low-density a-InGaZnO4 model with ρ = 5.24 g·cm⁻³, O atom (bonded to 1 In, 1 Ga and 1 Zn; 2.37 Å from the defect) at interstitial H (charge -1; as a hydroxyl; nearest metals Zn at 2.5 Å, In at 2.7 Å, In at 2.7 Å, Zn at 3.1 Å and In at 3.3 Å); LAK on r2SCAN geometries (remark: such values missed their lab check; a learned potential made the glass; it may ionize in a larger cell; metals trap two of the electrons, and in HSE06 such forms are almost never as stable as charge +1; includes a lasting rearrangement of the glass); ¹⁷O quadrupolar coupling constant C_Q: 4.31 MHz
amorphous In-Ga-Zn-O (In:Ga:Zn = 1:1:2), O atom (bonded to 2 Ga and 1 Zn; 3.73 Å from the defect) at interstitial H (charge +1; as a hydroxyl; nearest metals Zn at 2.6 Å, In at 2.6 Å, In at 2.8 Å, Zn at 2.8 Å and Ga at 3.0 Å); HSE06 on r2SCAN geometries (remark: such values missed their lab check; a learned potential made the glass); ¹⁷O quadrupolar coupling constant C_Q: 5.25 MHz
amorphous In-Ga-Zn-O (In:Ga:Zn = 2:1:2), O atom (bonded to 2 In, 1 Ga and 1 Zn; 4.00 Å from the defect) at interstitial H (charge +1; as a hydroxyl; nearest metals In at 2.6 Å, In at 2.7 Å, Zn at 2.7 Å, Zn at 2.8 Å and Zn at 3.0 Å); r2SCAN meta-GGA (remark: such values missed their lab check; a learned potential made the glass; the sign means little, as η is near 1); ¹⁷O quadrupolar coupling constant C_Q: 1.08 MHz; EFG asymmetry parameter η: 0.99
amorphous In-Ga-Zn-O (In:Ga:Zn = 1:3:2), O atom (bonded to 3 In and 1 Zn at 2.03 to 2.26 Å), sample 2, generated by quenching, no defect introduced; LAK on r2SCAN geometries (remark: such values missed their lab check; a learned potential made the glass); ¹⁷O quadrupolar coupling constant C_Q: -1.75 MHz
amorphous In-Ga-Zn-O (In:Ga:Zn = 4:1:1), O atom (bonded to 2 In and 2 Zn; to 2 In and 1 Zn without the defect; 3.14 Å from the defect) at interstitial H (charge -1; as a hydroxyl; nearest metals In at 2.6 Å, In at 2.6 Å, Zn at 2.7 Å, In at 2.8 Å and In at 2.8 Å); LAK on r2SCAN geometries (remark: such values missed their lab check; a learned potential made the glass; metals trap two of the electrons, and in HSE06 such forms are almost never as stable as charge +1); ¹⁷O quadrupolar coupling constant C_Q: 2.95 MHz
amorphous In-Ga-Zn oxide (In:Ga:Zn = 2:2:1), O atom (bonded to 1 In, 1 Ga and 1 Zn; 2.71 Å from the defect) at interstitial H (charge -1; as H on metal; nearest metals Ga at 1.6 Å, In at 2.5 Å, Zn at 3.3 Å, Zn at 3.3 Å and In at 3.3 Å); HSE06 on r2SCAN geometries (remark: such values missed their lab check; a learned potential made the glass; usually not the lowest form at this charge); ¹⁷O quadrupolar coupling constant C_Q: 5.32 MHz